DFT results

formula; symmetry; case; theory; low-frequency dielectric constant used as input to AMSET; effective PO phonon energy ħω_PO [meV]
Mg3ZnO4; Pm-3m; -; phonons at Γ and the response to a field (r²SCAN); 12.3; 80
ordered Mg0.5Hg0.5Te; I-42d; temperature: 600, bands: hse06, carriers: electrons, doping: 19; phonons at Γ and the response to a field (r²SCAN+rVV10); 12.8; 13